Simulation summary

| Compound | Symmetry | Case | Functional | Remark | V-C bond length (most elongated bond of this type) under a tensile strain of 25% [Å] | V-C bond length (most elongated bond of this type) under a tensile strain of 27.5% [Å] | V-C bond length (most elongated bond of this type) under a tensile strain of 30% [Å] | V-C bond length (most elongated bond of this type) under a tensile strain of 32.5% [Å] | V-C bond length (most elongated bond of this type) under a tensile strain of 35% [Å] | V-C bond length (most elongated bond of this type) under a tensile strain of 37.5% [Å] |
|---|---|---|---|---|---|---|---|---|---|---|
| VC | Fm$\bar{3}$m, no. 225 | [111] tensile deformation with full transverse and shear relaxation | DFT-r2SCAN | run without spin, though a magnetic state lies lower at the highest stress; past the first instability in r2SCAN | 2.195 | 2.209 | 2.224 | 2.237 | 2.250 | 2.262 |